Simulation summary

At the HSE06 + SOC level, the InAsSb (18.75% Sb)/Cd₀.₇₅Mg₀.₂₅S₀.₅Se₀.₅ heterojunction, (110) orientation, at the in-plane lattice constant of InAs shows a band offset VBM(InAs₀.₈₁₂₅Sb₀.₁₈₇₅) − VBM(Cd₀.₇₅Mg₀.₂₅S₀.₅Se₀.₅) of 1.41 eV, a theoretical energy gap of InAs₀.₈₁₂₅Sb₀.₁₈₇₅ of 0.136 eV and a theoretical energy gap of Cd₀.₇₅Mg₀.₂₅S₀.₅Se₀.₅ of 1.95 eV.

According to HSE06 + SOC, the MgSeTe (6.25% Te)/InGaAs (37.5% In) heterojunction, (110) orientation, at the in-plane lattice constant of InP has a band offset VBM(MgSe₀.₉₃₇₅Te₀.₀₆₂₅) − VBM(In₀.₃₇₅Ga₀.₆₂₅As) of -1.58 eV, a theoretical energy gap of MgSe₀.₉₃₇₅Te₀.₀₆₂₅ of 3.20 eV and a theoretical energy gap of In₀.₃₇₅Ga₀.₆₂₅As of 0.575 eV.

According to HSE06 + SOC, the GeSn (12.5% Sn)/Ge heterojunction, (001) orientation, at the in-plane lattice constant of Ge₀.₉₆₈₇₅Sn₀.₀₃₁₂₅ has a band offset VBM(Ge₀.₈₇₅Sn₀.₁₂₅) − VBM(Ge) of 0.202 eV and a theoretical energy gap of Ge of 0.665 eV.

According to HSE06 + SOC, Al0.1875Ga0.8125N/In0.0625Al0.9375N on In0.125Al0.875N(0001) (remark: this method failed a lab check: barrier for holes) has a band offset VBM(Al₀.₁₈₇₅Ga₀.₈₁₂₅N) − VBM(In₀.₀₆₂₅Al₀.₉₃₇₅N) of 0.501 eV.

According to a dielectric-dependent hybrid + SOC, K0.5Ag0.5TaO3/PbSnO3 on BaTiO3(001) has a band offset VBM(K₀.₅Ag₀.₅TaO₃) − VBM(PbSnO₃) of -0.226 eV, a theoretical energy gap of K₀.₅Ag₀.₅TaO₃ of 3.58 eV and a theoretical energy gap of PbSnO₃ of 3.18 eV.

According to HSE06 + SOC, the AlAsP (25% P)/Ge heterojunction, (110) orientation, at the in-plane lattice constant of Ge has a band offset VBM(AlAs₀.₇₅P₀.₂₅) − VBM(Ge) of -1.34 eV, a theoretical energy gap of AlAs₀.₇₅P₀.₂₅ of 1.98 eV and a theoretical energy gap of Ge of 0.716 eV.

At the HSE06 + SOC level, the AlSb/Hg₀.₀₆₂₅Zn₀.₈₁₂₅Cd₀.₁₂₅Te heterojunction, (110) orientation, at the in-plane lattice constant of AlSb shows a band offset VBM(AlSb) − VBM(Hg₀.₀₆₂₅Zn₀.₈₁₂₅Cd₀.₁₂₅Te) of 0.336 eV, a theoretical energy gap of AlSb of 1.54 eV and a theoretical energy gap of Hg₀.₀₆₂₅Zn₀.₈₁₂₅Cd₀.₁₂₅Te of 1.65 eV.

At the a dielectric-dependent hybrid + SOC level, PbSnO3/CaSnO3 on SrSnO3(001) shows a band offset VBM(PbSnO₃) − VBM(CaSnO₃) of 1.32 eV, a theoretical energy gap of PbSnO₃ of 3.01 eV and a theoretical energy gap of CaSnO₃ of 4.56 eV.

At the a dielectric-dependent hybrid + SOC level, β-In0.25Ga1.75O3/β-AlIn0.5Ga0.5O3 on β-Al0.5In0.5GaO3(010) (remark: this method failed a lab check: barrier for holes) shows a band offset VBM(β-In₀.₂₅Ga₁.₇₅O₃) − VBM(β-AlIn₀.₅Ga₀.₅O₃) of 0.0372 eV.

At the a dielectric-dependent hybrid + SOC level, SrZrO3/PbSnO3 on KNbO3(001) shows a band offset VBM(SrZrO₃) − VBM(PbSnO₃) of -0.942 eV, a theoretical energy gap of SrZrO₃ of 5.90 eV and a theoretical energy gap of PbSnO₃ of 3.18 eV.

At the HSE06 + SOC level, the GaAsP (31.25% P)/Hg₀.₁₈₇₅Zn₀.₃₇₅Mg₀.₄₃₇₅S heterojunction, (110) orientation, at the in-plane lattice constant of Ge shows a band offset VBM(GaAs₀.₆₈₇₅P₀.₃₁₂₅) − VBM(Hg₀.₁₈₇₅Zn₀.₃₇₅Mg₀.₄₃₇₅S) of 1.56 eV, a theoretical energy gap of GaAs₀.₆₈₇₅P₀.₃₁₂₅ of 1.51 eV and a theoretical energy gap of Hg₀.₁₈₇₅Zn₀.₃₇₅Mg₀.₄₃₇₅S of 2.83 eV.

At the HSE06 + SOC level, GaAs0.125Sb0.875/Al0.25Ga0.75As0.3125Sb0.6875 on InAs0.09375P0.90625(001) shows a band offset VBM(GaAs₀.₁₂₅Sb₀.₈₇₅) − VBM(Al₀.₂₅Ga₀.₇₅As₀.₃₁₂₅Sb₀.₆₈₇₅) of 0.278 eV and a theoretical energy gap of GaAs₀.₁₂₅Sb₀.₈₇₅ of 0.646 eV.

At the HSE06 + SOC level, the InGaN (12.5% In)/In₀.₁₂₅Al₀.₁₂₅Ga₀.₇₅N heterojunction, (0001) orientation, at the in-plane lattice constant of GaN (remark: this method failed a lab check: barrier for holes) shows a band offset VBM(In₀.₁₂₅Ga₀.₈₇₅N) − VBM(In₀.₁₂₅Al₀.₁₂₅Ga₀.₇₅N) of 0.0384 eV.

According to a dielectric-dependent hybrid + SOC, the KTa₀.₇₅Sb₀.₂₅O₃/YInO₃ heterojunction, (001) orientation, at the in-plane lattice constant of YInO₃ has a band offset VBM(KTa₀.₇₅Sb₀.₂₅O₃) − VBM(YInO₃) of -0.391 eV, a theoretical energy gap of KTa₀.₇₅Sb₀.₂₅O₃ of 4.05 eV and a theoretical energy gap of YInO₃ of 4.80 eV.

According to HSE06 + SOC, the GaN/AlGaN (50% Al) heterojunction, (0001) orientation, at the in-plane lattice constant of ZnO (remark: this method failed a lab check: barrier for holes) has a band offset VBM(GaN) − VBM(Al₀.₅Ga₀.₅N) of 0.274 eV.

According to a dielectric-dependent hybrid + SOC, SrHf0.75Ti0.25O3/Ba0.5Pb0.5ZrO3 on Ba0.5Sr0.5Zr0.75Sn0.25O3(001) has a band offset VBM(SrHf₀.₇₅Ti₀.₂₅O₃) − VBM(Ba₀.₅Pb₀.₅ZrO₃) of -0.723 eV, a theoretical energy gap of SrHf₀.₇₅Ti₀.₂₅O₃ of 4.72 eV and a theoretical energy gap of Ba₀.₅Pb₀.₅ZrO₃ of 4.31 eV.

At the HSE06 + SOC level, GaN/In0.25Al0.0625Ga0.6875N on GaN(10−10) (remark: this method failed a lab check: barrier for holes) shows a band offset VBM(GaN) − VBM(In₀.₂₅Al₀.₀₆₂₅Ga₀.₆₈₇₅N) of -0.237 eV.

At the a dielectric-dependent hybrid + SOC level, SrHf0.25Sn0.75O3/Sr0.5Ca0.5ZrO3 on Sr0.5Ca0.5ZrO3(001) shows a band offset VBM(SrHf₀.₂₅Sn₀.₇₅O₃) − VBM(Sr₀.₅Ca₀.₅ZrO₃) of -0.0792 eV, a theoretical energy gap of SrHf₀.₂₅Sn₀.₇₅O₃ of 5.26 eV and a theoretical energy gap of Sr₀.₅Ca₀.₅ZrO₃ of 6.00 eV.

According to a dielectric-dependent hybrid + SOC, the β-AlGaO3/β-(Al0.375Ga0.625)2O3 heterojunction, (010) orientation, at the in-plane lattice constant of β-(Al0.375Ga0.625)2O3 (remark: this method failed a lab check: barrier for holes) has a band offset VBM(β-AlGaO3) − VBM(β-(Al0.375Ga0.625)2O3) of -0.0294 eV.

At the a dielectric-dependent hybrid + SOC level, the LaAl₀.₇₅Y₀.₂₅O₃/NaNb₀.₇₅Sb₀.₂₅O₃ heterojunction, (001) orientation, at the in-plane lattice constant of SrTiO₃ shows a band offset VBM(LaAl₀.₇₅Y₀.₂₅O₃) − VBM(NaNb₀.₇₅Sb₀.₂₅O₃) of 0.00709 eV, a theoretical energy gap of LaAl₀.₇₅Y₀.₂₅O₃ of 6.40 eV and a theoretical energy gap of NaNb₀.₇₅Sb₀.₂₅O₃ of 3.75 eV.

According to a dielectric-dependent hybrid + SOC, BaSn0.5Ti0.5O3/La0.5Y0.5Ga0.5In0.5O3 on GdScO3(001) has a band offset VBM(BaSn₀.₅Ti₀.₅O₃) − VBM(La₀.₅Y₀.₅Ga₀.₅In₀.₅O₃) of -0.206 eV, a theoretical energy gap of BaSn₀.₅Ti₀.₅O₃ of 5.11 eV and a theoretical energy gap of La₀.₅Y₀.₅Ga₀.₅In₀.₅O₃ of 5.38 eV.

At the a dielectric-dependent hybrid + SOC level, the β-Al₀.₅In₀.₅GaO₃/β-(In₀.₂₅Ga₀.₇₅)₂O₃ heterojunction, (010) orientation, at the in-plane lattice constant of β-In₀.₂₅Ga₁.₇₅O₃ (remark: this method failed a lab check: barrier for holes) shows a band offset VBM(β-Al0.5In0.5GaO3) − VBM(β-(In0.25Ga0.75)2O3) of 0.136 eV.

At the a dielectric-dependent hybrid + SOC level, the BaTiO₃/Ba₀.₅Sr₀.₅Hf₀.₂₅Ti₀.₇₅O₃ heterojunction, (001) orientation, at the in-plane lattice constant of KNbO₃ shows a band offset VBM(BaTiO₃) − VBM(Ba₀.₅Sr₀.₅Hf₀.₂₅Ti₀.₇₅O₃) of 0.293 eV, a theoretical energy gap of BaTiO₃ of 3.18 eV and a theoretical energy gap of Ba₀.₅Sr₀.₅Hf₀.₂₅Ti₀.₇₅O₃ of 3.50 eV.

According to a dielectric-dependent hybrid + SOC, the β-Al₀.₅In₀.₂₅Ga₁.₂₅O₃/β-(Al₀.₂₅Ga₀.₇₅)₂O₃ heterojunction, (2̄01) orientation, at the in-plane lattice constant of β-Al₀.₇₅Ga₁.₂₅O₃ (remark: this method failed a lab check: barrier for holes) has a band offset VBM(β-Al0.5In0.25Ga1.25O3) − VBM(β-(Al0.25Ga0.75)2O3) of 0.261 eV.